* Sc2PS (R-3m): r2SCAN meta-GGA Sc 3d orbital occupancy per atom 1.9, centroid of the occupied Sc 3d PDOS (EF = 0) -3.54 eV, P 3p orbital occupancy per atom 4.1, centroid of the occupied P 3p PDOS (EF = 0) -3.57 eV, S 3p orbital occupancy per atom 4.8, centroid of the occupied S 3p PDOS (EF = 0) -5.21 eV
* Rb2TlTeSe (P21/m): r2SCAN+rVV10 nearest-neighbour bond length d(Tl–Se) 2.69 Å, nearest-neighbour bond length d(Tl–Te) 3.04 Å, nearest-neighbour bond length d(Rb–Se) 3.37 Å